Nb9BiS17 (R3m)
functional: LDA
density of states within about 0.4 eV of the Fermi level: 0.490 states/eV per atom

Fe4PtPd (F-43m, #216)
functional: r2SCAN
elastic constant C44: 115.6 GPa
largest spin moment on one atom: 2.918 μB
Poisson's ratio (Hill average): 0.296

SnSi3Ge4 (Fmm2), neutral Sn-on-Ge antisite (site 4 of 4), 32-atom cell
functional: DD-RSH-CAM
calculated widest gap near the Fermi level: 0.813 eV
calculated gap between filled and empty levels: 0.813 eV

NpOS (P4/nmm, #129)
functional: HSE06
remark: doubtful
density of states within about 0.4 eV of the Fermi level: 0.569 states/eV per atom
spin polarisation near the Fermi level: 99.90 %

Zn4S2SeTe (P3m1)
functional: HSE06
calculated widest gap near the Fermi level: 1.262 eV
calculated gap between filled and empty levels: 1.262 eV

Pt5Pd (P4/mmm, #123)
functional: MACE-MPA-0 (machine-learned potential)
volume: 16 Å³/atom

Co2Pt2NiAl, film with its surfaces parallel to the (010) planes, roughly 7 angstroms thick, using the ordered phase's crystallographic axes, outermost aluminum atoms replaced by iron
functional: HISS
work function: 4.5 eV

In4HgTe3 (P2/c, #13)
functional: r2SCAN+D3(BJ)-ATM
calculated band gap: 0.0 eV

rock-salt CrN (Fm-3m), (001) surface, 6.1 Å film
functional: TM
remark: not the ground state
net moment: 1.3 μB/atom

Mg2YIn3 (C2/m, #12), Sn_In (next to 4 In, 4 Mg and 4 Y), 1 in every 18 substituted
functional: PET-OMat-S (machine-learned potential)
substitution energy: -0.3 eV

CaNi4Si6(001) surface (I-42m, #121), 8.4 Å slab
functional: r2SCAN
calculated band gap: 0.0 eV

Y4Cu4O4Se3S (I4mm, #107)
functional: HSE06
hole mass (harmonic mean over directions): 0.611 m_e
energy of mixing from YCuOSe and YCuOS in the P4/nmm structure: 1.908 meV/atom

ordered HgS0.25Te0.75 (P-4m2, #115)
functional: PET-OMat-S (machine-learned potential)
elastic constant C44: 18.56 GPa
Poisson's ratio (Hill average): 0.334

Zr12NiSi11 (Imm2, #44)
functional: SOGGA
density of states within about 0.4 eV of the Fermi level: 0.453 states/eV per atom

Cd3Zn2Se4Te (Cm, #8)
functional: r2SCAN
lattice constant a: 7.358 Å
lattice constant b: 4.248 Å
lattice constant c: 17.78 Å

TaW2S4Se2 (Cm, #8)
functional: HSE06+D3(BJ)
remark: doubtful: it includes the strain energy of another functional's geometry
energy of formation: -1.0 eV/atom

VW8Mo4 (R-3m, #166)
functional: GAM
density of states within about 0.4 eV of the Fermi level: 0.441 states/eV per atom

Sr2NiCuAs2 (P-6m2, #187), V_Cu^{0}, 24-site supercell
functional: HSE06
remark: doubtful
density of states within about 0.4 eV of the Fermi level: 0.380 states/eV per atom

KLa2TaO6 (R3, #146), V_O^{0} (3-fold site), 30-site supercell
functional: r2SCAN
remark: doubtful: the cells may differ in a second way, such as a distortion that only some of them made, so their differences needn't come from the stated change
largest shift of a host atom: 0.972 Å

Ta2Nb5(110) surface (I4/mmm, #139), 11.6 Å slab
functional: r2SCAN
density of states within about 0.2 eV of the Fermi level: 1.357 states/eV per atom

Sr5Ca (P-62m)
functional: LDA
density of states within about 0.4 eV of the Fermi level: 1.563 states/eV per atom

Mg2AgGaSeS3 (Cm, #8)
functional: TASK
onset of strong absorption (10 per μm): 4.133 eV
reflectance at 589 nm: 13.04 %
refractive index at 589 nm: 2.130
extinction coefficient at 589 nm: 0.000
refractive index at 193 nm: 2.434
extinction coefficient at 193 nm: 0.847

In4AlAs3Sb2 (R3m)
functional: PET-OMat-S (machine-learned potential)
elastic constant C44: 19.56 GPa
Poisson's ratio (Hill average): 0.291
Vickers hardness (empirical estimate): 3.269 GPa
longitudinal speed of sound in a polycrystal: 3.797 km/s
transverse speed of sound in a polycrystal: 2.060 km/s
elastic Debye temperature: 217.7 K

Sn3GeS4Se4 (Pm, #6)
functional: HSE06+D3
calculated band gap: 1.2 eV